1. Sr3Te2S (10-11) [P-3m1], terminated by half a plane of Sr, with Te, Sr and S beneath: r2SCAN+rVV10 outer atoms move out from slab middle (Sr) -0.01 Å
2. Si2BP (101) [I-42d], terminated by half a plane of Si, with P beneath: r²SCAN outer atoms move out from slab middle (Si) -0.67 Å